Calculated properties

Formula; Space group; Case; Functional; Remark; Anisotropic hyperfine constant b of ⁹³Nb (A∥ = a + 2b) [MHz]
α-quartz silica; P3221; Nb_Si, charge 0, spin 1/2, about C2 symmetry, nucleus: Nb with 4 O at 1.89 to 1.90 Å, part of the defect and with the most spin; hybrid DFT (HSE06); "transition-metal guests' couplings missed their lab check; the orbital term is left out, and may be large"; 77.3
c-silicon; -; Nb_Si, charge -1, spin 1, about Td symmetry, nucleus: Nb with 4 Si at 2.50 Å, part of the defect and with the most spin; DD-PBE0 on HSE06 geometries; "transition-metal guests' couplings missed their lab check; the orbital term is left out, and may be large"; 0.00